ZrO₂(001) (monoclinic, hydroxylated, bridging OH at 7.5 nm⁻²), Zr atom (in C9H17N2Zr; bonded to 2 N and 5 C, and to 3 O of the surface) of the adsorbed product of the step O-H* + ZrCp(NMe2)3 → O-Zr(C5H5)(NMe2)2* + HNMe2, surface coverage 0.93 nm⁻² | r²SCAN ΔSCF on r²SCAN+rVV10 geometries (remark: its lab check passed, but had no case like this; the product may have lower forms; less sure for a transition metal in a compound) | EB(Zr 3d5/2) − EB(substrate Zr 3d5/2): -0.58 eV | initial-state component of the Zr 3d5/2 binding energy shift with respect to the substrate line: -0.32 eV | final-state component of the Zr 3d5/2 CLS (referenced to the substrate line): -0.26 eV